Relaxed structures from a DFT study of Be on Si's site at the Si core of the Lomer edge dislocation in SiC (F-43m)

They can include metastable forms and reference structures, such as a clean host or a free molecule. Learned potentials proposed many of the starting structures, and made any amorphous part.

The defect in the dipole's cell (BeC280Si279, net moment 2 μB), relaxed in r2SCAN:
560
Lattice="15.3561 -15.482 -1.5404 15.3562 15.482 1.5401 0 0 12.3218" pbc="T T T"
Si 15.316 -13.821 0
C 13.918 -12.654 0
C 16.972 -12.727 -0.001
Si 15.746 -9.398 0
Si 18.828 -9.442 0
Si 12.735 -9.319 0
Si 9.727 -9.207 0
C 20.431 -8.352 0
C 14.275 -8.266 0
C 17.313 -8.305 0
C 8.187 -8.195 -0.001
C 11.268 -8.206 -0.001
Si 6.676 -5.138 -0.009
Si 9.698 -5.138 -0.009
Si 12.728 -5.077 0.001
Si 15.726 -4.989 0
Si 18.817 -4.947 0
Si 21.965 -4.878 0
Si 25.122 -4.878 0
C 5.181 -4.064 0.004
C 8.187 -4.136 -0.004
C 11.193 -4.064 0.004
C 14.155 -3.907 0
C 17.208 -3.86 0
C 20.336 -3.79 0
C 26.751 -3.79 0
C 23.543 -3.692 0
Si 7.045 -1.061 0.009
Si 9.328 -1.061 0.009
Si 4.197 -0.676 0.004
Si 12.177 -0.676 0.004
Si 1.136 -0.583 0.002
Si 15.238 -0.583 0.001
Si 18.349 -0.516 0
Si 28.738 -0.516 0.001
Si 21.548 -0.365 0
Si 25.539 -0.365 0
C 15.069 -14.907 1.541
Si 14.073 -11.565 1.54
Si 17.124 -11.633 1.54
C 18.761 -10.561 1.54
C 15.665 -10.491 1.54
C 12.677 -10.375 1.54
Si 8.187 -7.179 1.538
Si 11.266 -7.183 1.537
Si 14.284 -7.197 1.54
Si 17.323 -7.193 1.54
Si 20.433 -7.202 1.54
Si 23.543 -7.205 1.54
C 6.644 -6.171 1.536
C 9.731 -6.171 1.536
C 12.776 -6.12 1.541
C 15.785 -6.082 1.54
C 18.865 -6.074 1.54
C 21.987 -6.034 1.54
Si 8.187 -3.184 1.536
Si 5.254 -3.02 1.542
Si 11.12 -3.02 1.542
Si 14.035 -2.821 1.541
Si 17.092 -2.758 1.541
Si 20.254 -2.666 1.54
Si 26.834 -2.666 1.54
Si 23.544 -2.536 1.54
C 9.603 -2.05 1.55
C 3.935 -1.758 1.541
C 12.439 -1.758 1.541
C 15.459 -1.67 1.54
C 18.555 -1.612 1.54
C 28.532 -1.612 1.54
C 21.769 -1.48 1.54
C 25.318 -1.481 1.54
Si 6.245 1.438 1.545
Si 10.129 1.438 1.545
Si 3.053 1.597 1.541
Si 13.321 1.597 1.541
Si 16.414 1.661 1.54
Si 19.437 1.757 1.54
Si 27.65 1.757 1.54
Si 22.255 2.084 1.54
Si 24.833 2.084 1.54
C 8.187 2.412 1.543
C 4.784 2.654 1.54
C 11.59 2.654 1.54
C 14.758 2.755 1.54
C 17.813 2.828 1.54
C 20.7 3.046 1.54
C 26.387 3.046 1.54
C 23.544 3.321 1.54
Si 6.622 5.948 1.54
Si 9.753 5.948 1.54
Si 12.903 6.039 1.54
Si 15.984 6.084 1.54
Si 18.996 6.163 1.54
Si 22.004 6.275 1.54
C 8.187 7.113 1.54
C 11.299 7.13 1.54
C 14.418 7.177 1.54
C 17.455 7.216 1.54
C 20.463 7.276 1.539
Si 19.002 10.405 1.542
Si 12.914 10.534 1.54
Si 16.005 10.492 1.54
C 14.522 11.622 1.54
C 17.575 11.575 1.541
C 6.771 -2.05 1.55
Si 15.315 -13.821 3.081
C 13.917 -12.653 3.081
C 16.97 -12.726 3.081
Si 15.747 -9.398 3.081
Si 18.828 -9.442 3.08
Si 12.735 -9.319 3.08
Si 9.728 -9.207 3.08
C 20.431 -8.351 3.08
C 14.276 -8.266 3.081
C 17.313 -8.305 3.08
C 8.187 -8.195 3.079
C 11.269 -8.207 3.079
Si 6.653 -5.162 3.08
Si 9.722 -5.162 3.08
Si 12.732 -5.074 3.081
Si 15.729 -4.989 3.081
Si 18.818 -4.948 3.08
Si 21.965 -4.878 3.08
Si 25.122 -4.878 3.081
C 8.187 -4.174 3.086
C 5.178 -4.061 3.082
C 11.196 -4.061 3.081
C 14.161 -3.907 3.08
C 17.212 -3.86 3.08
C 20.337 -3.79 3.08
C 26.75 -3.791 3.081
C 23.543 -3.692 3.08
Si 7.038 -1.04 3.084
Si 9.336 -1.04 3.084
Si 4.181 -0.677 3.081
Si 12.194 -0.677 3.081
Si 1.128 -0.583 3.081
Si 15.247 -0.583 3.081
Si 18.353 -0.516 3.081
Si 28.734 -0.516 3.081
Si 21.549 -0.365 3.081
Si 25.538 -0.365 3.081
C 5.9 0.38 3.082
C 10.474 0.38 3.082
C 2.801 0.515 3.081
C 13.573 0.515 3.081
C 16.661 0.575 3.08
C 19.759 0.672 3.08
C 27.328 0.672 3.081
C 22.725 1.067 3.081
C 24.362 1.067 3.081
Si 8.187 3.581 3.082
Si 4.909 3.762 3.081
Si 11.466 3.762 3.081
Si 14.607 3.849 3.08
Si 17.657 3.917 3.08
Si 20.609 4.099 3.08
Si 26.478 4.099 3.08
Si 23.544 4.287 3.08
C 6.596 4.786 3.081
C 9.778 4.786 3.081
C 12.97 4.921 3.08
C 16.066 4.991 3.08
C 19.054 5.107 3.08
C 22.013 5.268 3.08
C 25.074 5.268 3.08
Si 11.297 8.28 3.08
Si 14.408 8.289 3.08
Si 17.446 8.284 3.081
Si 20.464 8.299 3.077
C 9.743 9.448 3.081
C 12.866 9.408 3.08
C 15.946 9.399 3.08
C 18.955 9.362 3.081
Si 14.639 12.724 3.081
Si 17.696 12.66 3.081
C 16.272 13.812 3.081
C 15.069 -14.907 4.621
Si 14.073 -11.565 4.621
Si 17.124 -11.633 4.621
C 18.761 -10.561 4.621
C 15.665 -10.491 4.621
C 12.677 -10.374 4.621
Si 8.187 -7.184 4.621
Si 11.27 -7.187 4.621
Si 14.286 -7.197 4.621
Si 17.324 -7.193 4.621
Si 20.434 -7.202 4.621
Si 23.543 -7.206 4.621
C 6.641 -6.178 4.621
C 9.734 -6.178 4.621
C 12.777 -6.12 4.621
C 15.786 -6.083 4.621
C 18.866 -6.074 4.621
C 21.988 -6.034 4.621
Si 8.187 -3.175 4.621
Si 5.252 -3.018 4.621
Si 11.122 -3.018 4.621
Si 14.037 -2.822 4.621
Si 17.093 -2.758 4.621
Si 20.254 -2.666 4.621
Si 26.833 -2.666 4.621
Si 23.544 -2.536 4.621
C 6.771 -2.048 4.621
C 9.604 -2.048 4.621
C 3.932 -1.759 4.621
C 12.443 -1.758 4.621
C 15.461 -1.671 4.621
C 18.557 -1.612 4.621
C 28.53 -1.612 4.621
C 21.77 -1.48 4.621
C 25.317 -1.481 4.621
Si 6.236 1.437 4.621
Si 10.138 1.437 4.621
Si 3.049 1.597 4.621
Si 13.325 1.598 4.621
Si 16.416 1.661 4.621
Si 19.438 1.757 4.621
Si 27.649 1.758 4.621
Si 22.255 2.085 4.621
Si 24.832 2.085 4.621
C 8.187 2.413 4.621
C 4.781 2.657 4.621
C 11.594 2.656 4.621
C 14.761 2.756 4.621
C 17.814 2.829 4.621
C 20.7 3.047 4.621
C 26.387 3.047 4.621
C 23.544 3.321 4.621
Si 6.622 5.948 4.621
Si 9.753 5.948 4.621
Si 12.903 6.039 4.621
Si 15.984 6.084 4.621
Si 18.995 6.163 4.619
Si 22.003 6.275 4.62
C 8.187 7.113 4.621
C 11.299 7.13 4.621
C 14.418 7.177 4.621
C 17.455 7.216 4.621
C 20.462 7.276 4.619
Si 18.998 10.408 4.621
Si 12.913 10.534 4.621
Si 16.002 10.493 4.621
C 14.519 11.622 4.621
C 17.569 11.575 4.621
Si 15.316 -13.821 6.161
C 13.918 -12.654 6.162
C 16.972 -12.727 6.162
Si 15.747 -9.398 6.161
Si 18.828 -9.442 6.161
Si 12.736 -9.319 6.162
Si 9.728 -9.207 6.162
C 20.431 -8.352 6.161
C 14.276 -8.266 6.161
C 17.313 -8.305 6.161
C 8.187 -8.195 6.163
C 11.269 -8.206 6.163
Si 6.653 -5.162 6.162
Si 9.722 -5.162 6.162
Si 12.732 -5.074 6.161
Si 15.729 -4.989 6.161
Si 18.818 -4.948 6.161
Si 21.965 -4.878 6.161
Si 25.122 -4.878 6.161
C 8.187 -4.174 6.155
C 5.179 -4.061 6.16
C 11.196 -4.061 6.16
C 14.161 -3.907 6.161
C 17.212 -3.86 6.161
C 20.337 -3.79 6.161
C 26.75 -3.79 6.161
C 23.544 -3.692 6.161
Si 7.038 -1.04 6.158
Si 9.336 -1.04 6.158
Si 4.181 -0.677 6.16
Si 12.194 -0.677 6.16
Si 1.128 -0.583 6.161
Si 15.247 -0.583 6.161
Si 18.353 -0.516 6.161
Si 28.734 -0.516 6.161
Si 21.549 -0.365 6.161
Si 25.538 -0.365 6.161
C 5.9 0.38 6.16
C 10.474 0.38 6.16
C 2.801 0.515 6.161
C 13.573 0.515 6.161
C 16.662 0.575 6.161
C 19.759 0.672 6.161
C 27.328 0.672 6.161
C 22.725 1.067 6.161
C 24.362 1.067 6.161
Si 8.187 3.581 6.16
Si 4.909 3.762 6.161
Si 11.466 3.762 6.161
Si 14.607 3.849 6.161
Si 17.658 3.917 6.161
Si 20.609 4.099 6.161
Si 26.478 4.099 6.161
Si 23.544 4.287 6.161
C 6.596 4.786 6.161
C 9.778 4.786 6.161
C 12.97 4.921 6.162
C 16.066 4.991 6.161
C 19.054 5.108 6.161
C 22.013 5.269 6.161
C 25.074 5.269 6.161
Si 11.297 8.28 6.161
Si 14.407 8.289 6.161
Si 17.445 8.284 6.161
Si 20.461 8.295 6.161
C 9.743 9.448 6.161
C 12.865 9.407 6.161
C 15.945 9.399 6.161
C 18.954 9.362 6.161
Si 14.637 12.723 6.161
Si 17.693 12.66 6.161
C 16.269 13.811 6.161
C 15.074 -14.908 7.702
Si 14.074 -11.565 7.702
Si 17.125 -11.633 7.702
C 18.762 -10.562 7.702
C 15.666 -10.491 7.702
C 12.677 -10.375 7.702
Si 8.187 -7.179 7.704
Si 11.266 -7.183 7.705
Si 14.285 -7.197 7.701
Si 17.323 -7.193 7.701
Si 20.434 -7.202 7.701
Si 23.543 -7.206 7.701
C 6.644 -6.171 7.706
C 9.731 -6.171 7.706
C 12.776 -6.12 7.701
C 15.785 -6.082 7.701
C 18.865 -6.074 7.701
C 21.987 -6.034 7.701
Si 8.187 -3.184 7.706
Si 5.254 -3.02 7.7
Si 11.12 -3.019 7.699
Si 14.035 -2.821 7.701
Si 17.092 -2.758 7.701
Si 20.254 -2.666 7.701
Si 26.834 -2.666 7.701
Si 23.544 -2.536 7.701
C 6.771 -2.05 7.692
C 9.604 -2.049 7.692
C 3.935 -1.758 7.701
C 12.44 -1.758 7.701
C 15.459 -1.67 7.701
C 18.555 -1.612 7.701
C 28.532 -1.612 7.701
C 21.769 -1.48 7.701
C 25.318 -1.481 7.701
Si 6.245 1.438 7.697
Si 10.129 1.438 7.697
Si 3.053 1.597 7.701
Si 13.321 1.597 7.7
Si 16.414 1.661 7.701
Si 19.437 1.757 7.701
Si 27.65 1.757 7.701
Si 22.255 2.085 7.701
Si 24.833 2.085 7.701
C 8.187 2.412 7.699
C 4.784 2.654 7.702
C 11.59 2.654 7.702
C 14.759 2.755 7.702
C 17.813 2.828 7.702
C 20.7 3.046 7.701
C 26.387 3.046 7.701
C 23.544 3.321 7.701
Si 6.622 5.948 7.701
Si 9.753 5.948 7.701
Si 12.903 6.039 7.702
Si 15.984 6.084 7.702
Si 18.995 6.163 7.702
Si 22.003 6.275 7.702
C 8.187 7.113 7.701
C 11.299 7.13 7.702
C 14.418 7.177 7.702
C 17.455 7.216 7.701
C 20.462 7.276 7.703
Si 18.999 10.408 7.701
Si 12.913 10.534 7.701
Si 16.002 10.493 7.701
C 14.519 11.622 7.702
C 17.569 11.575 7.702
Si 15.318 -13.821 9.242
C 13.919 -12.654 9.242
C 16.974 -12.728 9.242
Si 15.747 -9.398 9.242
Si 18.828 -9.443 9.241
Si 12.735 -9.319 9.242
Si 9.727 -9.207 9.242
C 20.431 -8.352 9.241
C 14.275 -8.266 9.242
C 17.313 -8.305 9.242
C 8.187 -8.195 9.242
C 11.268 -8.206 9.243
Si 12.728 -5.076 9.24
Si 15.726 -4.989 9.242
Si 18.817 -4.947 9.242
Si 21.965 -4.878 9.241
Si 25.122 -4.878 9.242
C 5.181 -4.064 9.238
C 8.188 -4.136 9.245
C 11.193 -4.064 9.237
C 14.156 -3.907 9.241
C 17.208 -3.86 9.241
C 20.336 -3.79 9.241
C 26.751 -3.79 9.242
C 23.544 -3.692 9.241
Si 7.046 -1.061 9.233
Si 9.328 -1.061 9.232
Si 4.197 -0.676 9.237
Si 12.177 -0.676 9.237
Si 1.136 -0.583 9.24
Si 15.238 -0.582 9.24
Si 18.349 -0.516 9.241
Si 28.738 -0.516 9.241
Si 21.548 -0.365 9.241
Si 25.539 -0.365 9.241
C 5.915 0.378 9.239
C 10.459 0.378 9.239
C 2.811 0.512 9.242
C 13.563 0.512 9.242
C 16.656 0.574 9.242
C 19.757 0.671 9.242
C 27.33 0.671 9.242
C 22.724 1.067 9.241
C 24.363 1.067 9.241
Si 8.187 3.58 9.241
Si 4.91 3.76 9.242
Si 11.464 3.76 9.242
Si 14.606 3.849 9.242
Si 17.657 3.917 9.242
Si 20.609 4.099 9.242
Si 26.478 4.099 9.242
Si 23.544 4.287 9.242
C 6.597 4.785 9.242
C 9.777 4.785 9.241
C 12.969 4.92 9.242
C 16.065 4.991 9.242
C 19.054 5.107 9.242
C 22.013 5.268 9.242
C 25.074 5.268 9.242
Si 11.297 8.28 9.242
Si 14.408 8.289 9.242
Si 17.446 8.285 9.242
Si 20.464 8.299 9.245
C 9.743 9.448 9.242
C 12.866 9.408 9.242
C 15.946 9.399 9.242
C 18.955 9.362 9.241
Si 14.639 12.724 9.241
Si 17.696 12.661 9.241
C 16.272 13.812 9.242
Si 6.676 -5.138 9.251
Si 9.698 -5.138 9.251
C 15.074 -14.908 10.781
Si 14.074 -11.565 10.782
Si 17.125 -11.633 10.781
C 18.762 -10.562 10.781
C 15.665 -10.491 10.781
C 12.677 -10.375 10.782
Si 8.187 -7.178 10.782
Si 11.264 -7.181 10.782
Si 14.283 -7.197 10.782
Si 17.323 -7.193 10.782
Si 20.433 -7.202 10.782
Si 23.543 -7.206 10.782
C 6.646 -6.169 10.782
C 9.729 -6.169 10.782
C 12.774 -6.119 10.782
C 15.784 -6.082 10.782
C 18.864 -6.074 10.782
C 21.987 -6.034 10.782
Be 8.185 -3.292 10.782
Si 5.294 -3.055 10.782
Si 11.08 -3.055 10.782
Si 14.018 -2.831 10.782
Si 17.084 -2.76 10.781
Si 20.251 -2.666 10.782
Si 26.836 -2.666 10.782
Si 23.544 -2.537 10.782
C 6.766 -2.01 10.782
C 9.609 -2.01 10.782
C 3.977 -1.755 10.782
C 12.397 -1.754 10.782
C 15.439 -1.669 10.781
C 18.548 -1.611 10.781
C 28.539 -1.612 10.782
C 21.767 -1.48 10.782
C 25.32 -1.48 10.782
Si 6.248 1.434 10.782
Si 10.126 1.434 10.782
Si 3.056 1.597 10.782
Si 13.319 1.597 10.782
Si 16.413 1.661 10.782
Si 19.436 1.757 10.782
Si 27.651 1.757 10.782
Si 22.255 2.084 10.782
Si 24.833 2.084 10.782
C 8.187 2.411 10.782
C 4.787 2.652 10.782
C 11.588 2.652 10.782
C 14.757 2.754 10.782
C 17.812 2.828 10.782
C 20.7 3.046 10.782
C 26.387 3.046 10.782
C 23.544 3.32 10.782
Si 6.622 5.947 10.782
Si 9.753 5.947 10.782
Si 12.903 6.039 10.782
Si 15.984 6.084 10.782
Si 18.996 6.163 10.782
Si 22.004 6.275 10.782
C 8.187 7.113 10.782
C 11.299 7.13 10.782
C 14.418 7.177 10.782
C 17.455 7.216 10.782
C 20.463 7.276 10.783
Si 19.003 10.406 10.781
Si 12.914 10.534 10.782
Si 16.005 10.492 10.782
C 14.522 11.622 10.782
C 17.575 11.575 10.781
C 5.915 0.378 12.325
C 10.459 0.378 12.325
C 2.811 0.512 12.321
C 13.563 0.512 12.321
C 16.656 0.574 12.321
C 19.757 0.671 12.322
C 27.33 0.671 12.322
C 22.724 1.067 12.322
C 24.363 1.066 12.322
Si 8.187 3.58 12.323
Si 4.91 3.76 12.322
Si 11.464 3.76 12.322
Si 14.606 3.849 12.322
Si 17.657 3.917 12.322
Si 20.609 4.099 12.322
Si 26.478 4.099 12.322
Si 23.544 4.287 12.322
C 6.597 4.785 12.322
C 9.777 4.785 12.322
C 12.969 4.92 12.322
C 16.065 4.991 12.322
C 19.054 5.106 12.322
C 22.013 5.268 12.322
C 25.074 5.268 12.322
Si 11.297 8.28 12.322
Si 14.408 8.289 12.322
Si 17.447 8.285 12.322
Si 20.467 8.301 12.322
C 9.744 9.448 12.322
C 12.866 9.408 12.322
C 15.947 9.399 12.322
C 18.956 9.363 12.322
Si 14.646 12.722 12.322
Si 17.712 12.651 12.322
C 16.291 13.813 12.322
